DFT results

1. clean W(110), tetrakis(dimethylamido)hafnium adsorbed on a full inhibitor layer of dichlorodimethylsilane (bound by SiMe2Cl2 → SiC2H6* + 2 Cl*; 2.0 per nm²), less one molecule per cell,, in-plane cell area 1.48 nm²: r²SCAN+rVV10 closest approach of the molecule's H to any surface W atom 2.21 Å, height of the precursor Hf atom above the topmost heavy atom of the undisturbed layer 1.6 Å, total Bader charge of the adsorbed molecule 0.06 e